Calculated properties

We ran r2SCAN on r2SCAN+rVV10 geometries on the reaction Ge-O + NH3 → Ge-NH2 + H-O of one molecule with one Ge-O bond in GeO2 (amorphous) (one chosen typical bond, 1.76 Å, Ge under attack bonded to O at 1.74, 1.75, 1.76, 1.77 Å, leaving O with 2 Ge inclined 126° to the bond) (remark: barely checked against measurements; a learned potential made the glass; other bonds change too; probably about 0.2 eV too low, to judge by coupled cluster on molecules; the highest of 2 saddles; includes the molecule's move from another atom, where it may react more easily; the attacked bond doesn't fully break; a higher saddle may lie on the way) and found that its reaction barrier measured from the molecule's most stable state beside the bond is 1.80 eV.
We ran r2SCAN ΔSCF on the N_Se-H_i associate in cubic zinc(II) selenide (charge 0, atom: N with 1 H at 1.03 Å and 3 Zn at 1.98 to 1.99 Å, part of the defect) (remark: such values missed their lab check) and found that its ΔE_B(N 1s) relative to N_Se (q = -1) is 1.12 eV, its N 1s initial-state CLS vs. N_Se (q = -1) is 0.53 eV and its final-state contribution to the N 1s core-level shift relative to N on the Se site in charge state -1 is 0.59 eV.
We ran r2SCAN molecular dynamics on the tungsten recoil atom in tungsten diselenide (2H polytype, bonded to 6 Se, 150-atom cell at 0 K, r2SCAN+rVV10 lattice, recoil about 3° off [-1010] and 38° from a bonded neighbour, impact parameter 1.6 Å to the W atom 2.9 Å ahead, single trajectory at 42.8 eV recoil energy) and found that its PKA displacement magnitude Δr(t = 1060.85 fs) is 3.17 Å and its PKA displacement magnitude Δr(t = 1585.16 fs) is 3.04 Å.
When the Si_Zr-Va_O associate in monoclinic zirconium dioxide (charge +1, spin 1/2, on the O site with 3 Zr at a mean 2.09 Å, about C1 symmetry, nucleus: Zr with 6 O at 2.03 to 2.29 Å, with the most spin) is calculated with r2SCAN on HSE06 geometries (remark: this charge is never the stable one), the net spin within the atom's Voronoi cell is 0.326 electrons.
When the reaction cyclo[CH(SiI3)CHCHCHCH]* → (Cp)* + SiI3* on Si-terminated ZrSi2(021) (axes c < a < b) is calculated with r2SCAN+rVV10//rev-vdW-DF2 (remark: the same calculation in rev-vdW-DF2 missed its lab check), the activation energy from the adsorbed reactant is 1.38 eV and the transition-state level on the energy profile, with the gas-phase reactant as zero is -0.49 eV.
We ran r2SCAN+rVV10 on the band of the skeletal bend at Mo bonded to Cl, N and two O (one mode per cell) at the reacting site after the step N-H* + MoO2Cl2 → N-MoO2Cl* + HCl on TiN(111) with a full layer of NH in place of the next N layer (0.9 nm² surface cell) (remark: an idealized termination; the product may have lower forms) and found that its relative contribution of the named vibration to the band is 76 %.
We ran r²SCAN on Au_Bi in orthorhombic SBT in Cmc21, #36 and found that its Q_Bader(Au), q = +3 is 1.24 e, its Q_Bader(Au), q = 0 is 1.20 e and its Q_Bader(Au), q = -2 is 0.56 e.
We ran GGA-PBEsol on (In, F) co-doped anatase TiO2 (1 In_Ti + 1 F_O in 16 f.u.) (most stable ordering found, fully relaxed to zero stress, SG Pmm2, axes of the undistorted anatase cell with a ≤ b, monodomain at 0 K, constant strain) (remark: the same calculation in r2SCAN+rVV10 missed its lab check; a very soft mode makes the permittivity uncertain along one axis; functionals disagree over twofold along one direction; the cell is polar, so this may be a frozen ferroelectric's response) and found that its mean zero-frequency dielectric permittivity ε(0) is 88.2, its static k-value in the a direction is 54.5, its total (electronic + ionic) dielectric constant along b is 183 and its static ε_r along c is 27.1.
When the Hf_Al-Zn_Al associate in α-aluminum oxide (ground-state configuration in each charge state) is calculated with r²SCAN (remark: the supercell may bias an open shell's anisotropy; not checked against measurements), the minimum eigenvalue of the elastic dipole tensor P(q = +1), electron chemical potential at the VBM (positive for a defect that expands the host) is 20.0 eV, the intermediate principal value of the elastic dipole tensor (positive = expansive) for charge state +1, Fermi level at the VBM is 23.8 eV and the largest eigenvalue of the defect force-dipole tensor at charge +1, with the Fermi level at the valence band edge (positive when the defect expands the lattice) is 26.5 eV.
When gaseous SnEt3Cl (name: chlorotriethyltin) is calculated with binary-encounter-Bethe (BEB) theory on Hartree-Fock orbitals with an ωB97M-V threshold (remark: this method missed its lab check), the maximum total electron-impact ionization cross section is 23.7 Å².
When the reaction Hf-O + H2 → Hf-H + H-O of one molecule with one Hf-O bond in amorphous Hf2Si2O5N2 (at one 1.96 Å bond picked for a low transition state, with the attacked Hf bonded to 4 O and 2 N, and the leaving O to 1 Si and 1 Hf at an angle of 131° to the bond) is calculated with r2SCAN+rVV10 (remark: a learned potential made the glass; other bonds change too; the attacked bond doesn't fully break), the ZPE correction to the reaction energy (from the gas-phase molecule and pristine glass) is 0.20 eV.
When NH2/H-terminated GaN(10-10) (NH2 on every top Ga, H on every top N) with 6.1 NH2 nm⁻² exchanged for Br (0.99 nm² supercell) is calculated with r2SCAN+rVV10, the E_HOMO of the slab's top half (vs. vacuum level) is -6.29 eV and the vacuum-referenced CBM projected on the upper half of the slab is -4.62 eV.
When a C atom (in C9H9O3Ru; bonded to O and Ru, and to Pt of the surface; C-O 1.17 Å, C-Ru 2.18 Å, C-surface Pt 2.02 Å) of the adsorbed product of the step Ru(dmbd)(CO)3 → C9H9O3Ru* + H* (Ru(dmbd)(CO)3 dissociates at a C-H bond of one of the diene's methyls; dmbd = 2,3-dimethylbutadiene) on Pt(111), with a quarter layer of O in fcc hollows (2×2) (coverage 0.94 per nm²) is calculated with RPBE ΔSCF on r2SCAN+rVV10 geometries (remark: not checked against measurements; the program warned about the relaxation's electronic state; the product may have lower forms), the C 1s core-level shift (work function of the adsorbate-free surface added) with respect to C bound to O and Ru in gaseous Ru(dmbd)(CO)3 is -1.70 eV.
When the reaction Ir(C2H4)2(acac)(g) → Ir(s) + 2 CH2CO(g) + 2 C2H4(g) + 1/2 C2H2(g) + H2(g) (acac: acetylacetonate) is calculated with CCSD(T) with measured sublimation enthalpies, the Δ_rH(298 K) is 3.93 eV.
When the dissociation of adsorbed CH3CH2CH3 into adsorbed CH3CHCH3 and H on the Si/Ti-terminated Ti5Si3(0001) surface is calculated with rev-vdW-DF2 (remark: not checked against measurements; the program warned about an electronic state), the reaction energy for separately adsorbed reactants and products is -1.77 eV.
When a 6-atom Re cluster on bare wurtzite ZnO(10-10) (unreacted with the surface) is calculated with HSE06+D3(BJ)//r2SCAN+rVV10 (remark: the same calculation in r2SCAN+rVV10 missed its lab check; a larger cell may hold a lower, longer shape; rests on an intact structure that is metastable against reacting with the surface; the program warned about an electronic state), the heaped or upright minus flat-lying energy difference is 0.08 eV.